Computed values

Crystal & Case & Functional & Remark & (-1/-2) charge transition level above the VBM of monoclinic HfO$_2$ [eV] & (-1/-2) CTL below the CBM of m-HfO$_2$ [eV] & ε(-1/-2) − E$_{VBM}$, a-SiO$_2$ [eV] & E$_c$ − E(-1/-2), amorphous SiO$_2$ [eV] \\
\hline
Si on Hf's site near the interface of monoclinic HfO2(001) on amorphous SiO2 & 0.4 Å into monoclinic HfO$_2$ from interface 2, site bonded to 7 O & DFT-HSE06 & one site in one model; a metastable level; includes a wider rearrangement of the stack; not converged with the cell's size; this method missed its lab check & 5.12 & 0.56 & 5.73 & 1.74 \\